Compound; Case; Functional; Distance from Pt to O (the 2 nearest O among the neighbors of Pt and of its starting site) [Å]; Stretching force constant between Pt and O (the 2 nearest O among the neighbors of Pt and of its starting site) [eV/Å²]; Distance from Pt to O (the 3rd nearest O among the neighbors of Pt and of its starting site) [Å]; Stretching force constant between Pt and O (the 3rd nearest O among the neighbors of Pt and of its starting site) [eV/Å²]; Distance from Pt to O (the 4th nearest O among the neighbors of Pt and of its starting site) [Å]; Stretching force constant between Pt and O (the 4th nearest O among the neighbors of Pt and of its starting site) [eV/Å²]
ZnO; substitutional platinum impurity at the zinc site, -1 charge state, spin 1/2, Pt relaxed off-center; GGA-PBEsol; 2.03; 11.6; 2.34; 1.3; 2.81; 0.4